Task: estimate the r2SCAN meta-GGA result for a B_C center in Zr3AlC2 MAX phase (1 in 16).
Answer: electronic density of states near the Fermi level (within about 0.4 eV) 0.282 states/eV per atom

Task: estimate the HSE06 hybrid DFT result for a Mo_V center in VW2GeSi5 (No. 107) (1 in 4).
Answer: electronic density of states near the Fermi level (within about 0.4 eV) 0.195 states/eV per atom